crystal; space group; case; method; remark; surface energy [J/m2]
Nb2ZrCN2; P-3m1; (10-10) slab, 10.9 Å thin film; optB88-vdW; doubtful: it includes the strain energy of another functional's geometry; 2.6
PbBa2F6; Immm; (001) slab, 19.2 Å thin film; MACE-MPA-0 (machine-learned potential); -; 0.5
double perovskite MoFeCa2O6; -; (010) slab, 11.0 Å thin film; DFT (r2SCAN); doubtful: it includes the strain energy of another functional's geometry; 1.2
Ca2Sr3Ba4; C2/m; (010) slab, 13.3 Å thin film; vdW-DF3-opt2; doubtful: it includes the strain energy of another functional's geometry; 0.4
SnAg2S2Te; Cmc2_1; (100) slab, 18.4 Å thin film; DFT (PBEsol); -; 0.2
Cu2NaKTe2; P-3m1; (11-20) slab, 11.0 Å thin film; DFT (PBEsol); -; 0.5
Nb2ZrN; P4/nmm; (100) slab, 4.9 Å thin film; r2SCAN+SOC; -; 2.4
Ga2Sc3N5; Immm; (010) slab, 6.7 Å thin film; hybrid DFT (HSE06); -; 1.1
Nb6CP2; C2/m; (110) slab, 6.3 Å thin film; HSEsol; doubtful: it includes the strain energy of another functional's geometry; 3.0
MgScPt; P-62m; (10-10) surface, 6.1 Å film; DFT (PBEsol); -; 1.4
PtNi2; C2/m; (100) surface, 3.9 Å film; hybrid DFT (HSE06); doubtful: it includes the strain energy of another functional's geometry; 1.6
MgNi6In5; C2/m; (100) surface, 19.6 Å film; r2SCAN+rVV10; doubtful: it includes the strain energy of another functional's geometry; 1.4
Ni2Pt3Co3; Immm; (010) slab, 9.3 Å thin film; hybrid DFT (HSE06); doubtful: it includes the strain energy of another functional's geometry; 1.9
Al2Ta3; P4/mbm; (100) slab, 6.9 Å thin film; DFT (PBEsol); -; 2.8
MgK2GeS4; C2; (100) slab, 10.6 Å thin film; r2SCAN+D3(BJ); -; 0.5
Nb2Ti4CN5; C2/m; (100) slab, 4.5 Å thin film; DFT (r2SCAN); -; 2.8
ZnK4Sb2; R-3m; (11-20) slab, 5.9 Å thin film; hybrid DFT (HSE06); -; 0.2
Zn2Hg2CdSe5; R3m; (11-20) slab, 8.4 Å thin film; hybrid DFT (HSE06); -; 0.2
TiZnO3; P-1; (100) slab, 9.9 Å thin film; r2SCAN+D3(BJ); -; 0.7
SnY2C; P6_3/mmc; (11-20) slab, 7.2 Å thin film; DFT (LDA); doubtful: it includes the strain energy of another functional's geometry; 1.2
Cu2Al; I41/amd; (001) surface, 16.7 Å film; EAM (force field); -; 1.4
YRh4Ge2; P42/mnm; (001) surface, 9.6 Å film; HISS; doubtful: it includes the strain energy of another functional's geometry; 2.2
Ba2HgAsBi; Cmc2_1; (100) slab, 7.2 Å thin film; DFT (PBEsol); -; 0.6
Cu5Rh; P4/mmm; (110) slab, 3.7 Å thin film; PET-OMat-S (machine-learned potential); -; 1.7
NiRh5; P4/mmm; (110) slab, 7.5 Å thin film; BEEF-vdW; doubtful: it includes the strain energy of another functional's geometry; 2.3
PdPt3Ge2; Pmc21; (010) surface, 15.2 Å film; r2SCAN+SOC; doubtful: it includes the strain energy of another functional's geometry; 1.2
NiAs-type TiSe; P6_3/mmc; (11-20) slab, 8.4 Å thin film; hybrid DFT (HSE06); doubtful: it includes the strain energy of another functional's geometry; 1.0
BiPd2; Cmc2_1; (110) slab, 10.1 Å thin film; MS-B86bl; doubtful: it includes the strain energy of another functional's geometry; 0.5
Ga2InB2Sb5; R3m; (11-20) slab, 4.1 Å thin film; DFT (r2SCAN); -; 0.3
PdScSi; P-6m2; (11-20) slab, 6.3 Å thin film; PET-MAD-S 1.6 (machine-learned potential); doubtful: the cells may differ in a second way, such as a distortion that only some of them made, so their differences needn't come from the stated change; 1.8
Au2La3As4; C2/m; (110) slab, 7.9 Å thin film; DFT (r2SCAN); -; 0.8
EuC2; I4/mmm; (100) slab, 7.6 Å thin film; DFT (PBEsol); -; 1.1